Computed values

Task: estimate the r²SCAN result for neutral antisite gallium on the cobalt sublattice (GaCo) in SnGa2Co2 (space group P-3m1, #164) (30-atom supercell, elemental reference states) (remark: doubtful: it includes the strain energy of another functional's geometry).
Answer: formation energy 0.52 eV

Q: What does GGA-PBEsol give for Pt2ScSi2 (space group P4/nmm, #129)?
A: The elastic constant C33 is 270.8 GPa, the elastic constant C44 is 58.20 GPa, the Poisson's ratio (Hill average) is 0.354, the longitudinal speed of sound in a polycrystal is 4.955 km/s, the transverse speed of sound in a polycrystal is 2.353 km/s and the elastic Debye temperature is 313.1 K.

Task: estimate the LDA result for the (010) GaIn2P2Sb surface (space group Cm, #8) (8.4 Å thin film) (remark: doubtful: it includes the strain energy of another functional's geometry).
Answer: surface energy 0.63 J/m²

Task: estimate the GGA-PBEsol result for a (110) surface slab of In4ZnCa (ca. 13 Å thick, in the ordered crystal's own setting, outermost Ca sites occupied by Sr).
Answer: mean distance to the nearest neighbour 2.882 Å, height between the outermost atoms 12.11 Å and distance from a replaced site to the nearest atom of the rest of the film 3.328 Å

Q: What does GGA-PBEsol give for a (110) surface slab of ZnPd2Sc3 (thickness: approx. 9 Å)?
A: The work function is 3.64 eV.

Q: What does GGA-PBEsol give for ScPdCu (space group Cmcm) (remark: without LO-TO splitting)?
A: The highest zone-center phonon is 246 cm⁻¹.

Q: What does GGA-PBEsol give for the (11-20) surface of CaPtAs (space group P-6m2) (6.3 Å film)?
A: The work function is 3.68 eV.

Q: What does r2SCAN-L give for a neutral missing copper atom (VCu) (site 3 of 3) in Al6Cu3Ni (space group P3m1, #156) (30-atom simulation cell)?
A: The density of states within about 0.4 eV of the Fermi level is 0.247 states/eV per atom.

Task: estimate the GGA-PBEsol result for a neutral missing indium atom (VIn) in In2CuPd9 (space group P4/mmm, #123) (24-atom supercell, elemental reference states).
Answer: formation energy 3.45 eV

Q: What does r²SCAN give for a neutral missing rhodium atom (VRh) in PtCo2Rh (space group P4/mmm, #123) (32-atom simulation cell)?
A: The mean outward shift of the defect site's first shell of neighbours is -0.035 Å and the largest shift of a host atom is 0.096 Å.

Task: estimate the HSE result for the (010) AgSr5O6 surface (space group C2/m, #12) (15.8 Å thin film).
Answer: density of states within about 0.2 eV of the Fermi level 0.225 states/eV per atom

Task: estimate the r²SCAN result for a neutral Al vacancy in GaAlBN3 (space group P21) (36-atom cell).
Answer: mean outward shift of the defect site's first shell of neighbours 0.181 Å and largest shift of a host atom 0.216 Å

Task: estimate the HSE result for the (110) surface of ScNiCu (space group I4mm) (4.5 Å film).
Answer: work function 3.09 eV

Task: estimate the r²SCAN result for Hg substituting for Au in K3NaAu2Sb2 (space group Pm) (1 in 8).
Answer: lattice constant a 6.201 Å, lattice constant b 6.348 Å, lattice constant c 6.779 Å, mean distance from the doped site to its 2 nearest neighbours 2.803 Å and change in volume per atom 0.767 %

Task: estimate the HSE result for the (100) facet of Zr2Si (dizirconium silicide) (space group I4/mmm, #139) (9.7 Å thin film).
Answer: density of states within about 0.2 eV of the Fermi level 0.772 states/eV per atom

Q: What does PET-OMAD-S (machine-learned potential) give for ZnCd2Mg2S3Se2 (space group Cm, #8)?
A: The bulk modulus is 56 GPa.